Simulation summary

r2SCAN+rVV10 predicts that the 180° domain wall on (10-10) in wurtzite BN (the zigzag inversion boundary IDB*, at -4% biaxial strain across the polar axis) (remark: this method missed its lab check) has an expansion across the wall of 1 pm.
HSE06 (partly with r2SCAN force constants) + T-matrix and Boltzmann transport gives a silicon-on-gallium substitution in GaInZnO4 in R3m (ordered structure, charge state +1, phonon-carrier scattering neglected, directionally averaged) (remark: the same calculation in r2SCAN missed its lab check on dopants that give free carriers; the defect's scattering is probably a little low; the real, disordered material conducts heat much less well) a lattice thermal conductivity at 300 K (1e17 defects/cm³) of 25.4 W/(m K), a lattice thermal conductivity at 300 K (1e18 defects/cm³) of 25.4 W/(m K), a lattice thermal conductivity at 300 K (1e19 defects/cm³) of 25.2 W/(m K), a lattice thermal conductivity at 300 K (1e20 defects/cm³) of 24.0 W/(m K) and a lattice thermal conductivity at 300 K (1e21 defects/cm³) of 18.4 W/(m K).
DFT (LDA) predicts that polar orthorhombic (Pca21) Hf0.5Zr0.5O2 with Ba on 3.12% of the cation sites and compensating vacancies on 1.56% of the O sites ((111) film at 0% biaxial strain, one quasi-random Zr16Hf15BaO63 cell, single domain, axis 1 the long one and 3 along the polarization as counted from fluorite) (remark: not checked against measurements) has an elastic constant C11 of 394 GPa, an elastic constant C22 of 368 GPa, an elastic constant C33 of 362 GPa, an elastic constant C23 of 123 GPa, an elastic constant C13 of 125 GPa and an elastic constant C12 of 155 GPa.
r2SCAN-D4//ωB97X-D3(BJ) predicts that the gas-phase dissociative ionization e⁻ + CrCp2 → CrCp + Cp⁺ + 2 e⁻ (remark: not checked against measurements) has a thermochemical threshold energy at 0 K of 12.23 eV.
B2GP-PLYP-D3(BJ)//ωB97X-D3(BJ) gives the gas-phase dissociative ionization e⁻ + AlMe(SMe) → AlMe + SMe⁺ + 2 e⁻ (remark: not checked against measurements) a thermochemical threshold energy at 0 K of 11.48 eV.
ωB97X-D3(BJ) predicts that gaseous ZrFCl3⁻ (doublet, anion of: trichlorofluorozirconium) has a Hirshfeld charge on the Zr atom of 0.40 e, a Hirshfeld charge on the F atom of -0.33 e, a Hirshfeld charge on each Cl atom of -0.35 e, a Hirshfeld spin population on the Zr atom of 0.85, a Hirshfeld spin population on the F atom of 0.02 and a Hirshfeld spin population on each Cl atom of 0.04.
transition-state theory on optB88-vdW//r2SCAN+rVV10 predicts that the reaction Ru(tmm)(CO)3 → Ru(tmm)(CO)2* + CO (Ru(tmm)(CO)3 = tricarbonyl(trimethylenemethane)ruthenium) at a full inhibitor layer of acetic acid (bound by AcOH + OH* → C2H3O2* + H2O; 4.5 per nm²), less one molecule per cell, on hydroxylated monoclinic ZrO2(-111), with 4.5 bridging OH per nm² (1.33 nm² cell, gas at 10 Pa) (remark: not checked against measurements; no saddle was found; the products lie above the transition state; with estimated vibrations) has a log10 of the net rate per site in s⁻¹, ignoring competing reactions (150 °C) of -11.2, a log10 of the net rate per site in s⁻¹, ignoring competing reactions (250 °C) of -9.0 and a log10 of the net rate per site in s⁻¹, ignoring competing reactions (350 °C) of -7.5.
PBE0-D3(BJ)//ωB97X-D3(BJ) predicts that the gas-phase electron-impact dissociative ionization CN + e⁻ → N⁺ + C + 2e⁻ (parent molecule: cyano radical) (remark: not checked against measurements) has a thermochemical threshold energy at 0 K of 22.30 eV.